Computed values

r2SCAN+rVV10 predicts that a single O adatom on bare NiSi(010), in the setting Pnma, whose b is the shortest axis (remark: the thin slab distorts; the surface is metastable, as it has a lower form) has a shortest distance to an Si atom at the transition state of the lowest-barrier hop of 1.64 Å, a transition-state height above the clean surface's topmost atom, for the lowest-barrier hop of 1.00 Å, a QTAIM (Bader) charge at the saddle point of the lowest-barrier hop of -1.43 e and a magnitude of the adatom's Hirshfeld spin moment at the transition state of the lowest-barrier hop of 0.00 μB.